Simulation summary

When trigonal S4 Te2 Zr3 (P3m1) (under biaxial strain of -2% in the (0001) plane) is calculated with LDA, the density of states within about 0.2 eV of the Fermi level is 0.284 states/eV per atom.
When LuScO4 (Cm) is calculated with PBEsol, the density is 7.034 g/cm³, the mean distance to the nearest neighbour is 1.906 Å, the lattice constant a is 6.649 Å, the lattice constant b is 3.468 Å, the lattice constant c is 5.843 Å and the β of the conventional cell is 95.75 °.
We ran LDA on Zn3HgSn8 (Pm-3m) (remark: doubtful) and found that its density of states within about 0.4 eV of the Fermi level is 0.310 states/eV per atom.
We ran HSE06 on tetragonal Al1 Ga1 N1 P1 (P-4m2) and found that its elastic constant C44 is 93.44 GPa, its Poisson's ratio (Hill average) is 0.257, its Vickers hardness (empirical estimate) is 11.24 GPa, its longitudinal speed of sound in a polycrystal is 7.649 km/s, its transverse speed of sound in a polycrystal is 4.374 km/s and its elastic Debye temperature is 585.2 K.